## HfZrW4O16 (C2/m)
HSE06+D3(BJ) results
remark: doubtful: it includes the strain energy of another functional's geometry
mixing energy relative to ZrW2O8 and HfW2O8 in the C2/m structure: 0.080 meV/atom